DFT results

HSE06 on r2SCAN geometries predicts that an O atom (bonded to 2 In, 1 Ga and 1 Zn; to 1 In, 1 Ga and 1 Zn without the defect; 3.64 Å from the defect) at an O vacancy holding one H (charge -1; as H on metal; the missing O was bonded to 1 In, 1 Ga and 2 Zn; nearest metals Ga at 1.7 Å, Zn at 2.0 Å, Zn at 2.4 Å, In at 3.1 Å and Ga at 3.2 Å) in amorphous InGaZnO4 (remark: such values missed their lab check; a learned potential made the glass; it may ionize in a larger cell; metals trap two of the electrons, and in HSE06 such forms are almost never as stable as charge +1) has a ¹⁷O quadrupolar coupling constant C_Q of 3.01 MHz.
LAK on r2SCAN geometries gives an O atom (bonded to 4 In; 3.65 Å from the defect) at interstitial H (charge +1; as a hydroxyl; nearest metals Zn at 2.5 Å, In at 2.7 Å, In at 2.8 Å, In at 3.2 Å and In at 3.2 Å) in amorphous In-Ga-Zn oxide (In:Ga:Zn = 2:1:1) (remark: such values missed their lab check; a learned potential made the glass) a ¹⁷O quadrupolar coupling constant C_Q of 3.09 MHz.
HSE06 on r2SCAN geometries gives an O atom (bonded to 1 In and 2 Ga; to 1 In, 1 Ga and 1 Zn without the defect; 2.31 Å from the defect) at an O vacancy (charge +2; the missing O was bonded to 1 In and 2 Ga; nearest metals Ga at 2.2 Å, In at 2.6 Å, Ga at 3.0 Å, Zn at 3.4 Å and In at 3.5 Å) in amorphous In-Ga-Zn-O (In:Ga:Zn = 1:3:2) (remark: such values missed their lab check; a learned potential made the glass; includes a lasting rearrangement of the glass) a ¹⁷O quadrupolar coupling constant C_Q of 5.73 MHz.
r2SCAN predicts that an O atom (bonded to 4 Zn; 2.72 Å from the defect) at interstitial H (charge -1; as H on metal; nearest metals Zn at 1.6 Å, Zn at 1.7 Å, Zn at 2.7 Å, Zn at 3.0 Å and Zn at 3.0 Å) in amorphous In-Ga-Zn oxide (In:Ga:Zn = 1:3:6) (remark: such values missed their lab check; a learned potential made the glass; usually not the lowest form at this charge) has a ¹⁷O quadrupolar coupling constant C_Q of 1.99 MHz and a quadrupole asymmetry parameter η of 0.12.